Ge2P2S6 (P21/c); r2SCAN+D4; mass that the first step takes up as O2: 7.6 %
TlLuSe2 (P-3m1, trigonal); r2SCAN+rVV10; volume: 27.8 Å³/atom
CaNi2Pb (P4mm, tetragonal); r²SCAN (remark: the magnetic order is undecided); largest atomic moment: 0.90 μB; magnetisation: 0.18 T; size of the spin polarisation at Fermi level: 50 %; lead of parallel spins over the best other order: 0.0 meV per magnetic atom
TlAcSe2 (P63/mmc, hexagonal); r2SCANh; calculated band gap: 2.78 eV
ScIr2C2 (P-3m1); r²SCAN; volume: 12.1 Å³/atom
SiPH6Br (Cm, monoclinic); HSE06; calculated least direct gap: 5.89 eV
VSiO(PO4)2 (P4/ncc, tetragonal); r2SCAN+U (remark: the magnetic order is undecided); net magnetic moment: 0.00 μB/atom
CaIrCd2 (Cmcm); r²SCAN; volume: 21.8 Å³/atom